| formula | symmetry | theory | result |
|---|---|---|---|
| Nb₆VMo | I4/mmm | DFT-r2SCAN | volume 17.2 Å³ per atom |
| CuAsTe | Pnma | DFT-r2SCAN | bulk modulus 60 GPa |